Simulation summary

Al7N4P3 (R3m) was studied in PET-MAD-S 1.6 (machine-learned potential), where its bulk modulus equals 131 GPa. Within DFT (r2SCAN), hcp Pd (remark: without LO-TO splitting) is found to have a highest zone-center phonon frequency of 213 cm-1. Ti2NbVO8 (Pmmm) (+1% biaxial strain in the (100) plane) was studied in DFT (PBEsol), where its volume equals 10.7 Å³/atom. Within DFT (r2SCAN), lanarkite-type Pb₂MoO₅ is found to have a mean distance from the Mo site to its 4 nearest neighbours of 1.774 Å. Within DFT (PBE), Ni₄GeSi₃ (Pm) is found to have a volume of 12.6 Å³/atom. Within DFT (PBEsol), HfMoN₂ (P6̄m2) is found to have a volume of 10.7 Å³/atom. Within DFT (PBEsol), CuF (P6₃mc) is found to have an energy relative to the I4/mmm structure of -78.09 meV/atom. Within DFT (PBE), CuIn₂Al₃O₈ (Cm) (biaxial ε_∥ = -0.8%, (001) plane) (remark: doubtful) is found to have a density of states within about 0.4 eV of the Fermi level of 0.111 states/eV per atom. Within DFT-LDA, a free-standing 2D crystal of TiOCl (both in-plane lattice constants changed by +2.4%) is found to have a work function of 5.42 eV. Within PBE+D3(BJ), AlBP₂ (P3̄m1) is found to have a volume of 15.0 Å³/atom. Within MACE-MPA-0 (machine-learned potential), YSi2NbO8 (I-4m2) is found to have a formation energy of -3.00 eV/atom. Within hybrid DFT (HSE06), TiSn₃S₇Se (P3m1) is found to have a computed band gap of 0.78 eV. LiZrNbAg (Pmm2) (biaxial ε_∥ = +2%, (100) plane) was studied in PET-OMat-S (machine-learned potential), where its volume equals 18.8 Å³/atom. Sn₂GeSi₂ (R3m) (biaxial ε_∥ = +2%, (0001) plane) was studied in DFT (PBEsol), where its lattice constant a equals 4.277 Å, its lattice constant c equals 50.97 Å, its density equals 4.518 g/cm³, its mean distance to the nearest neighbour equals 2.552 Å, its shortest distance from Ge to its first shell of neighbours equals 2.396 Å and its longest distance from Ge to its first shell of neighbours equals 2.659 Å. Within PET-OMat-S (machine-learned potential), In₂Ga₂AlAs₅ (R3m) (+1% uniaxial deformation along [112̄0]) is found to have a volume of 26.2 Å³/atom. SbP₄TaO₁₀ (Pc) (biaxial ε_∥ = -1%, (010) plane) was studied in HSE06+D3(BJ), where its computed smallest direct gap equals 2.615 eV. ZnHgS₂ (P4̄m2) (-0.75% uniaxial deformation along [100]) was studied in GW (G0W0@PBE), where its computed band gap equals 1.13 eV. Within DFT (PBE), Ba₂SrPbO (P4/mmm) (biaxial ε_∥ = +3.6%, (001) plane) is found to have a lowest optical phonon at the zone centre (negative if imaginary) of 31.90 cm⁻¹. Within SCAN, WMo₂ (P3̄m1) (biaxial ε_∥ = -1%, (0001) plane) is found to have a computed band gap of 0.00 eV. Within SevenNet-0+D3(BJ) (machine-learned potential), LuAlO3 (R3c) (on the lattice of InAlO3) (remark: without LO-TO splitting) is found to have a highest zone-center phonon frequency of 729 cm-1. Within DFT (PBE), SnSiO₄ (Pmn2₁) (biaxial ε_∥ = +2.4%, (001) plane) is found to have a longest distance from Si to its first shell of neighbours of 1.954 Å and a strain normal to the (001) plane of -2.390 %. Within DFT (PBE), BaMgTa₂N₄ (I4̄m2) (remark: doubtful) is found to have a formation energy of -0.39 eV/atom. Zn₂SSe (P3m1) (biaxial ε_∥ = +1.5%, (0001) plane) was studied in GW (G0W0@PBE), where its computed band gap equals 2.79 eV. Within DFT (PBE), SnHg2Se2Te (Immm) is found to have a formation energy of -0.20 eV/atom. anti-CdCl2-type Cs₂O (R3̄m) (biaxial ε_∥ = +1.2%, (0001) plane) was studied in DFT (PBEsol) (remark: without LO-TO splitting), where its highest zone-center phonon frequency equals 280 cm-1. CdInS₂Br (C2/m) was studied in DFT (PBE), where its transverse speed of sound in a polycrystal equals 1.871 km/s and its elastic Debye temperature equals 212.5 K. Within DFT (PBE), a free-standing 2D crystal of MoSe₂ (uniaxially strained in-plane by +2.4%, normal to a shortest lattice vector) is found to have a mean distance to the nearest neighbour of 2.543 Å, a height between the outermost atoms of 3.317 Å, a shortest distance from Se to its first shell of neighbours of 2.543 Å, a longest distance from Se to its first shell of neighbours of 2.563 Å and a transverse strain in the plane of -0.494 %. CoFe (Amm2) (biaxial ε_∥ = -1.2%, (100) plane) was studied in DFT (PBEsol), where its longest distance from Co to its first shell of neighbours equals 2.426 Å and its strain normal to the (100) plane equals 0.886 %. Within DFT (PBE), FeAlNP (P3m1) (lattice fixed to that of FeAlNAs) is found to have a mean distance to the nearest neighbour of 2.053 Å and a mean distance from the P site to its 4 nearest neighbours of 2.389 Å. InAlSb₂ (R3m) (lattice fixed to that of GaAlSb₂) was studied in DFT-LDA, where its shear modulus (Hill average) equals 26.43 GPa, its Young's modulus (Hill average) equals 71.19 GPa, its elastic constant C11 equals 118.4 GPa, its elastic constant C12 equals 59.43 GPa and its elastic constant C13 equals 53.82 GPa. Na₂NiCl₄ (I4₁/amd) (ferromagnetic (001) sheets with alternating magnetization) was studied in hybrid DFT (HSE06), where its computed band gap equals 0.00 eV. Within WC, SrZrO₃ (Pm3̄m) (lattice fixed to that of SrTiO₃) is found to have a mean electron effective mass of 0.41 m_e.